Calculated properties

- Ti₂NiMnO₆ (space group R3), Cu at the Ni position (Cu_Ni), 1-in-4 replacement: DFT (PBE) total magnetic moment per cell 13 μ_B, highest spin magnetic moment among all atomic sites 4.201 μ_B
- Co₂Mo₂TiSi₃ (space group Cmcm): SevenNet-l3i5 (machine-learned potential) incompressibility 204 GPa
- fluorite-type niobium dihydride (space group Fm3̄m): r2SCAN meta-GGA mean density of states in a window of roughly ±0.4 eV centred on EF 0.347 states/eV per atom
- Fe₃Ge (space group Pm3̄m), (111) face, t_film = 6.3 Å: DFT (PBE) surface formation energy 1.54 J m-2